PBEsol ΔSCF on r2SCAN+rVV10 geometries run on β-Si₃N₄(0001) surface with 6.0 NH₂ and 6.0 NH groups per nm², surface N atom (bonded to 2 Si, and to Hf of the adsorbate; 1.4 Å below the adsorbate-free surface's top heavy atom) beside the adsorbed product of the step Hf-N-H* + SiH2I2 → Hf-N-SiH2I* + HI (earlier: HfCl4 binds at N-H and loses Cl as HCl, then NH3 replaces the grafted group's Cl with NH2, releasing HCl (three times)), coverage 0.67 per nm² (remark: its lab check passed, but had no case like this; the product may have lower forms) finished: N 1s core-electron binding energy (CEBE) from the adsorbate-free substrate's vacuum level on a scale anchored to one measured line = 399.79 eV, XPS chemical shift of N 1s from the substrate component = -0.77 eV
HSE06 ΔSCF on r2SCAN+rVV10 geometries run on α-cristobalite SiO2(101) with 4.9 NH2 per nm², surface N atom (bonded to 2 H and Si; 0.4 Å below the surface's top heavy atom; one of 4 alike) (remark: its lab check passed, but had no case like this; one of several forms of this termination; the surface is metastable, as it has a lower form) finished: N 1s binding energy (referenced to the vacuum level, calibrated to one measured line) = 403.11 eV
RPBE ΔSCF on r2SCAN+rVV10 geometries run on (0001) face of ruthenium with 25% of its hcp hollows filled by oxygen in a 2×2 superstructure, N atom (bonded to 2 C and Si) of intact adsorbed SiMe3(NMe2), coverage 0.99 per nm² (remark: its lab check passed, but had no case like this) finished: N 1s core-level binding energy (CLBE, Fermi-level reference, aligned to one measured peak) = 398.41 eV
HSE06 ΔSCF on r2SCAN+rVV10 geometries run on clean (10-10)-oriented AlN surface, surface N atom (bonded to 3 Al, and to W of the adsorbate; 0.1 Å above the adsorbate-free surface's top heavy atom) beside intact adsorbed WF6, coverage 1.08 per nm² (remark: its lab check passed, but had no case like this; partly dissociated, with a bond stretched by over 18%; at best metastable, as a reacted form is lower; less sure, as electrons probably drifted into a level that the hole pulls down) finished: N 1s core-electron binding energy (CEBE) from the adsorbate-free substrate's vacuum level on a scale anchored to one measured line = 403.00 eV, XPS chemical shift of N 1s from the substrate component = 1.88 eV
PBEsol ΔSCF on r2SCAN+rVV10 geometries run on silicon (100) surface in the 2×1 reconstruction with one fluorine atom bonded to each dimer atom, N atom (bonded to 2 H and N, and to Si of the surface) of intact adsorbed N2H4, coverage 0.85 per nm² finished: N 1s core-electron binding energy (CEBE) from the adsorbate-free substrate's vacuum level on a scale anchored to one measured line = 407.12 eV
RPBE ΔSCF on r2SCAN+rVV10 geometries run on clean CoSi₂(111) surface with Si–Co–Si trilayer termination, N atom (in C3H10AlN; bonded to 3 C and Al) of reacted AlH3(NMe3) (split into C3H11AlN (on Co and Si) and H (on Co)), coverage 0.91 per nm² (remark: its lab check passed, but had no case like this; other products may be lower; the hole is probably overscreened in this small cell) finished: N 1s core-level binding energy (CLBE, Fermi-level reference, aligned to one measured peak) = 401.40 eV
RPBE ΔSCF on r2SCAN+rVV10 geometries run on Ir(111), with a quarter layer of O in fcc hollows (2×2), N atom (bonded to H and 2 C, and to Ir of the surface) of intact adsorbed pyrrole, coverage 0.98 per nm² (remark: its lab check passed, but had no case like this; a bond of the surface opens) finished: N 1s core-level binding energy (CLBE, Fermi-level reference, aligned to one measured peak) = 399.54 eV
r2SCAN ΔSCF on r2SCAN+rVV10 geometries run on pristine Rh(111), N atom (bonded to 2 H and C, and to Rh of the surface) of intact adsorbed MeNH2, coverage 1.01 per nm² (remark: its lab check passed, but had no case like this) finished: N 1s core-level binding energy (CLBE, Fermi-level reference, aligned to one measured peak) = 399.90 eV
PBEsol ΔSCF on r2SCAN geometries run on TiN(001)/monoclinic ZrO₂(010)/TiN(001) capacitor with excess oxygen (5.5 atoms/nm²), N atom (bonded to 1 C at 1.34 Å and 4 Ti at 2.06 to 2.20 Å; bonded to the added C; in the electrode's outer plane) at C on O's site (0.8 Å outside the electrode's outer plane) in a stack (remark: atoms' shifts narrowly missed their lab check; one small model of the interface; includes a wider rearrangement of the stack; atoms move off their sites) finished: N 1s core-electron binding energy (CEBE) from the Fermi level, with one-line calibration to experiment = 397.73 eV, ΔEB(N 1s) relative to the electrode-interior average without the defect = 0.33 eV, initial-state contribution to the N 1s core-level shift relative to the mean line position inside the electrode without the defect = 0.13 eV, final-state (FS) part of the nitrogen 1s photoemission shift from the average line inside the electrode before the defect is introduced = 0.20 eV